Calculated properties

We ran DFT-r2SCAN on the (100) surface of Zr2W3Re (space group P4332) and found that its surface energy σ is 3.28 J/m^2.
When Al$_{3}$SbTe$_{2}$Se (space group Cmc2$_{1}$) is calculated with r2SCAN+rVV10, the formation enthalpy is -0.53 eV atom⁻¹.
When Hg3As4O12I2 (space group C2/m) is calculated with r2SCAN+rVV10, the D$_{calc}$ is 6.74 g/cm3, the decomposition energy ΔE$_{d}$ (compound minus competing phases) is 17 meV per atom and the cohesion energy is 3.49 eV atom⁻¹.
When LiCu3ZnSi2S7 (space group Cc) is calculated with DFT-HSE06, the computed band-gap energy is 3.06 eV.
We ran r2SCAN+D4 on Sb$_{2}$Te$_{3}$ (space group P2$_{1}$/m) and found that its magnetic moment per atom is 0.00 Bohr magnetons per atom.
When CsRhGeSe$_{2}$S$_{2}$ (space group R3) is calculated with DFT-r2SCAN, the magnetic moment per atom is 0.00 Bohr magnetons per atom.
We ran rev-vdW-DF2 on Hf$_{2}$Te$_{3}$ (space group P-4m2) and found that its magnetic moment per atom is 0.00 Bohr magnetons per atom.
When Hf5O9F2 (space group P21) is calculated with DFT-r2SCAN, the D$_{calc}$ is 9.54 g/cm3 and the cohesion energy is 7.48 eV atom⁻¹.
We ran DFT-r2SCAN on LuTh$_{2}$SiC (space group Cmcm) and found that its D$_{calc}$ is 9.97 g/cm3, its decomposition energy ΔE$_{d}$ (compound minus competing phases) is 68 meV per atom, its cohesion energy is 6.21 eV atom⁻¹ and its DOS(E$_{F}$) is 0.78 per eV per atom.
When PbZnO$_{2}$ (space group Pnnm) is calculated with DFT-r2SCAN, the D$_{calc}$ is 7.01 g/cm3 and the cohesion energy is 3.88 eV atom⁻¹.
We ran r2SCAN+rVV10 on MgCl$_{2}$·2H$_{2}$O (space group C2/m) and found that its incompressibility is 28 GPa.
We ran DFT-r2SCAN on the (1 0 1) surface plane of CuAl$_{3}$ (space group P4/mmm) and found that its surface energy σ is 1.10 J/m^2.
When Cu(N$_{2}$)(AsF$_{6}$) (space group P2$_{1}$/c) is calculated with r2SCAN+rVV10, the incompressibility is 14 GPa.
We ran DFT-r2SCAN on the (1 0 2) surface plane of Ir$_{2}$In$_{2}$Sn (space group Pcca) and found that its work function is 4.21 eV.
We ran an optimally tuned hybrid with spin-orbit coupling on TaO(AsO$_{4}$) (space group Cmc2$_{1}$) and found that its computed band-gap energy is 6.00 eV.
We ran r2SCAN+U on BiCoO$_{4}$ (space group P2/c) and found that its formation enthalpy is -1.02 eV atom⁻¹.
When P$_{2}$Se$_{3}$ (space group P2$_{1}$/c) is calculated with HSE06+D3, the formation enthalpy is -0.06 eV atom⁻¹.
We ran DFT-r2SCAN on SrPd$_{5}$Si (space group P4/mmm) and found that its magnetic moment per atom is 0.00 Bohr magnetons per atom.
We ran DFT-PBEsol on Sc$_{2}$AsSe (space group R-3m) and found that its incompressibility is 90 GPa.
When TlSr$_{2}$InV$_{2}$O$_{10}$ (space group P-1) is calculated with DFT-r2SCAN, the incompressibility is 84 GPa.
We ran DFT-r2SCAN on a dilute Cu dopant in Os$_{4}$Ir$_{5}$ (space group I4/mmm) and found that its ΔH$_{sol}$(Cu) is 0.63 eV, its enthalpy of solution of Cu at saturation is 0.63 eV, its misfit volume of Cu is -1.7 Å3 and its ΔH$_{sol}$(saturation) − ΔH$_{sol}$(elemental reference) is 0.00 eV.
When the point defect Ca$_{La}$ in CsLaCdTe$_{3}$ (space group Cmcm) is calculated with DFT-r2SCAN, the full width at half maximum of the defect emission at 300 K is 0.49 eV and the Huang–Rhys parameter S of the defect center is 71.4.
We ran r2SCAN+rVV10 on the (1 1 0) surface plane of Rb$_{2}$PtSe$_{2}$ (space group Immm) and found that its surface energy σ is 0.36 J/m^2.
When NiCu$_{2}$Au$_{13}$ (space group I4/mmm) is calculated with DFT-r2SCAN, the D$_{calc}$ is 17.34 g/cm3, the decomposition energy ΔE$_{d}$ (compound minus competing phases) is 38 meV per atom, the cohesion energy is 3.54 eV atom⁻¹ and the DOS(E$_{F}$) is 0.34 per eV per atom.